Computed values

hybrid DFT (HSE06) gives a nearest-neighbor As<sub>Si</sub>–Pt<sub>Si</sub> pair in Si-I (charge 0, spin 1/2, about Cs symmetry, nucleus: Si with 4 Si at 2.35 to 2.39 Å, 3.79 Å from the atom with the most spin, mean of 2 alike) a Voronoi spin population of the atom of 0.023 electrons, a s contribution to the site's PAW-sphere spin magnetisation of 0.003 electrons and an atomic p spin population ρ<sub>p</sub> (PAW sphere) of 0.008 electrons.